Computed values

WC gives a neutral In vacancy in InAl3As3Sb in Pm (32-atom cell) a theoretical widest gap near the Fermi level of 0.595 eV and a theoretical gap between filled and empty levels of 0.000 eV.
GGA-PBEsol predicts that Sc2Pd2Pt2Zn3 in No. 8 has a density of states within about 0.4 eV of the Fermi level of 0.341 states/eV per atom and an energy of mixing from Sc2Pt4Zn3 and Sc2Pd4Zn3 in the C2/m structure of -9.395 meV/atom.
HSE gives Re-site Bi in a sheet of ReOF2 (1 in every 8 substituted) (remark: doubtful) a theoretical widest gap near the Fermi level of 0.887 eV.
r2SCAN+D4+SOC predicts that the In2SbSe (1 1 0) surface in No. 123 (8.9 Å slab) (remark: doubtful) has a density of states within about 0.2 eV of the Fermi level of 0.235 states/eV per atom.
HSE predicts that Mg6STe5 in C2/m has a theoretical band gap of 1.1 eV.
rVV10 predicts that a 2D sheet of ZnAs2F12 in No. 2 (number of layers: 2) (remark: doubtful) has a hole mass (harmonic mean over directions) of 5.939 m_e.
GGA-PBEsol gives BaPb4TeS4 in No. 44 a formation energy of -0.8 eV/atom.
SevenNet-l3i5 (machine-learned potential) gives Fe2CoPt in No. 119 (remark: without LO-TO splitting) a highest zone-center phonon frequency of 234 cm-1.
GGA-PBEsol predicts that the Zr2Ti3Ge4 (0 1 0) surface in No. 14 (6.9 Å slab) has a surface energy of 2.3 J/m2.
HSE06+D3 predicts that a 2D sheet of In8TeS2Se5 in No. 6 (1L) has a mean distance to the nearest neighbour of 2.608 Å, a height between the outermost atoms of 5.621 Å, a lattice constant a of 4.024 Å and a lattice constant b of 13.90 Å.
HSE gives Ag2SiS3 in No. 36 a volume of 22 Å³/atom.
SOGGA gives the La2YNi (1 1 0) surface in No. 99 (4.9 Å slab) (remark: doubtful: it includes the strain energy of another functional's geometry) a surface energy of 0.8 J/m2.
GAM predicts that a neutral missing O atom (site 6 of 6) in LiFeO3 in No. 1 (simulation box of 30 atoms) (remark: not the ground state) has a net spin moment of the cell of 18 μB and a largest spin moment on one atom of 2.989 μB.
r²SCAN predicts that Zr-site Ce in AlB2-type ZrB2 in No. 191 (1 in every 8 substituted) has a substitution energy of 2.7 eV.
rev-vdW-DF2 gives a film, in (10-10) orientation, of Y3Sb2Te (≈11-Å-thick layer, film plane {211} in the underlying cubic frame) a theoretical band gap of 0.0 eV.
HISS predicts that ordered In0.4Al0.6N in No. 160 has a theoretical widest gap near the Fermi level of 2.869 eV and a theoretical gap between filled and empty levels of 2.869 eV.
r²SCAN gives a neutral C antisite on the N site (site 3 of 5) in Hf4Ti2CN5 in No. 1 (simulation box of 24 atoms) a mean outward shift of the defect site's first shell of neighbours of -0.016 Å and a largest shift of a host atom of 0.029 Å.
r²SCAN predicts that the Sr2CrN3 (0 0 1) surface in No. 2 (12.1 Å slab) has a theoretical smallest direct gap of 1.309 eV.
GGA-PBEsol gives the ScAgGe (11-20) surface in No. 187 (4.3 Å slab) a work function of 4.2 eV.
HSE predicts that Ta-site Ag in D022 TaPd3 (1 in every 9 substituted) (remark: doubtful: it includes the strain energy of another functional's geometry) has a substitution energy of 1.9 eV.
HSE predicts that a neutral missing Te atom (site 3 of 5) in CdHg5STe5 in No. 8 (simulation box of 36 atoms) has a theoretical widest gap near the Fermi level of 0.499 eV and a theoretical gap between filled and empty levels of 0.499 eV.
r²SCAN predicts that Te-site Bi in BaH2TeO2F4 in No. 31 (1 in every 4 substituted) has a net spin moment of the cell of 1 μB and a largest spin moment on one atom of 0.151 μB.
r²SCAN gives Ni-site Ca in Cu3Au-type Ni3Sn (4.17% Ca substitution) a density of states within about 0.4 eV of the Fermi level of 0.630 states/eV per atom.
r2SCAN+D3(BJ)-ATM gives Te-site As in Zn3S2Te in No. 186 (1 in every 6 substituted) (remark: doubtful) a theoretical widest gap near the Fermi level of 0.525 eV.